Simulation summary

formula  space group  system  method  result
(100) MgPt4Pd4 surface  No. 139  8.3 Å thick film  r²SCAN  density of states within about 0.2 eV of the Fermi energy 1.448 states/eV per atom
SiBi3S6  No. 36  Sb-on-Si substitution, 1/4 substitution  MS-B86bl  density of states within about 0.4 eV of the Fermi energy 0.086 states/eV per atom
Ca4Tl4S4Br3Cl  No. 160  -  rev-vdW-DF2  cell volume per atom 28.9 Å³/atom
(010) Sc6BiSe3 surface  No. 11  7.7 Å thick film  HSE  E_vac − EF 3.38 eV
zincblende zinc polonide  -  neutral vacant Po site, 32-atom host supercell  BEEF-vdW  calculated largest energy gap near the Fermi level 0.442 eV; calculated ε(lowest unoccupied) − ε(highest occupied) 0.442 eV
ZrV3Mo2Ge4  No. 38  -  GGA-PBEsol  ΔEf -0.30 eV atom⁻¹
(100) Ca2Zn3 surface  No. 127  10.6 Å thick film  r²SCAN  E_surf 0.63 J/m²
Cd2ZnWO6  No. 14  Sb-on-Zn substitution, 1/4 substitution  r²SCAN+D3(BJ)-ATM  substitution energy E_sub 3.10 eV